Q: What does r2SCAN meta-GGA give for RuTaSrAs2 [I-4m2, no. 119]?
A: The 450 nm reflectance is 43 %, the 550 nm reflectance is 40 %, the 633 nm reflectance is 36 % and the 650 nm reflectance is 36 %.

Q: What does r2SCAN meta-GGA give for RhCrTi2 [P4/mmm, no. 123]?
A: The 450 nm reflectance is 55 %, the 550 nm reflectance is 55 %, the 633 nm reflectance is 56 % and the 650 nm reflectance is 57 %.

Q: What does r2SCAN meta-GGA give for ZnY6S5 [C2/m, no. 12]?
A: The 450 nm reflectance is 36 %, the 550 nm reflectance is 48 %, the 633 nm reflectance is 52 % and the 650 nm reflectance is 53 %.

Q: What does r2SCAN meta-GGA give for Zn2Pt3Sr3 [Cmcm, no. 63]?
A: The 450 nm reflectance is 42 %, the 550 nm reflectance is 48 %, the 633 nm reflectance is 51 % and the 650 nm reflectance is 50 %.

Task: estimate the r2SCAN meta-GGA result for GaNb3CN [P-3m1, no. 164].
Answer: 450 nm reflectance 56 %, 550 nm reflectance 66 %, 633 nm reflectance 63 % and 650 nm reflectance 63 %

Q: What does r2SCAN meta-GGA give for AuRhHf [I4mm, no. 107]?
A: The 450 nm reflectance is 44 %, the 550 nm reflectance is 41 %, the 633 nm reflectance is 39 % and the 650 nm reflectance is 39 %.

Task: estimate the r2SCAN meta-GGA result for Al5Cu3Ca [Cmcm, no. 63].
Answer: 450 nm reflectance 64 %, 550 nm reflectance 61 %, 633 nm reflectance 60 % and 650 nm reflectance 61 %

Task: estimate the r2SCAN meta-GGA result for Ag4Sc3Si4 [Immm, no. 71].
Answer: 450 nm reflectance 44 %, 550 nm reflectance 48 %, 633 nm reflectance 50 % and 650 nm reflectance 50 %

Q: What does r2SCAN meta-GGA give for PtTiZr2N [P4/mmm, no. 123]?
A: The 450 nm reflectance is 47 %, the 550 nm reflectance is 48 %, the 633 nm reflectance is 51 % and the 650 nm reflectance is 52 %.

Task: estimate the r2SCAN meta-GGA result for Sn2CuS4 [Fd-3m, no. 227].
Answer: 450 nm reflectance 29 %, 550 nm reflectance 28 %, 633 nm reflectance 28 % and 650 nm reflectance 28 %

Task: estimate the r2SCAN meta-GGA result for Pt2Sc3Si3 [Cmcm, no. 63].
Answer: 450 nm reflectance 46 %, 550 nm reflectance 45 %, 633 nm reflectance 49 % and 650 nm reflectance 50 %

Task: estimate the r2SCAN meta-GGA result for GaNbZr2 [P4/mmm, no. 123].
Answer: 450 nm reflectance 55 %, 550 nm reflectance 50 %, 633 nm reflectance 54 % and 650 nm reflectance 54 %